Task: estimate the PBE result for fcc iridium (+2.4% uniaxial strain along [001]).
Answer: resistivity times mean free path, ρλ (in the basal plane) 3.833 10⁻¹⁶ Ω m², resistivity times mean free path, ρλ (along c) 3.597 10⁻¹⁶ Ω m², energy relative to the unstrained cell 11.34 meV/atom and uniaxial stress, positive in tension 10.12 GPa

Q: What does LDA give for HfF$_2$ (#139)?
A: The resistivity times mean free path, ρλ (in the basal plane) is 22.94 10⁻¹⁶ Ω m² and the resistivity times mean free path, ρλ (along c) is 5.218 10⁻¹⁶ Ω m².

Task: estimate the LDA result for fcc platinum (+2.4% biaxial strain in the (001) plane, other dimensions held).
Answer: resistivity times mean free path, ρλ (in the basal plane) 3.569 10⁻¹⁶ Ω m², resistivity times mean free path, ρλ (along c) 3.474 10⁻¹⁶ Ω m², energy relative to the unstrained cell 32.09 meV/atom and mean in-plane stress, positive in tension 13.50 GPa

Task: estimate the r²SCAN result for HfTi2C3 (P-3m1).
Answer: resistivity times mean free path, ρλ (in the basal plane) 25.02 10⁻¹⁶ Ω m², resistivity times mean free path, ρλ (along c) 23.25 10⁻¹⁶ Ω m², Poisson's ratio (Hill average) 0.202, longitudinal speed of sound in a polycrystal 8.006 km/s, transverse speed of sound in a polycrystal 4.891 km/s and elastic Debye temperature 724.4 K